Calculations on SrCeO2Br in Cmc21 with r2SCAN+U yield an effective mass of electrons of 0.52 m₀.